According to r2SCAN, ScZrGa (P4/nmm, #129) has a ρph(300 K) in the ab plane of 37.52 μΩ·cm, a phonon-limited resistivity along the c axis at 300 K of 134.0 μΩ·cm, a λe-ph of 0.404 and a 300 K electron mean free path of 4.013 nm.

At the r2SCAN level, Ta3In (P4/mmm) (+1.6% uniaxial strain along [001]) shows a ρph(300 K) in the ab plane of 22.43 μΩ·cm, a phonon-limited resistivity along the c axis at 300 K of 56.86 μΩ·cm, a λe-ph of 0.347 and a 300 K electron mean free path of 6.338 nm.

At the PBEsol level, HfZrCSe (P-6m2, #187) (with the lattice vectors of HfZrCS) shows a ρph(300 K) in the ab plane of 9.941 μΩ·cm, a phonon-limited resistivity along the c axis at 300 K of 16.19 μΩ·cm, a λe-ph of 0.108 and a 300 K electron mean free path of 30.66 nm.

At the r2SCAN level, Hf2CSe MAX phase shows a ρph(300 K) in the ab plane of 13.04 μΩ·cm, a phonon-limited resistivity along the c axis at 300 K of 26.25 μΩ·cm, a λe-ph of 0.149 and a 300 K electron mean free path of 21.88 nm.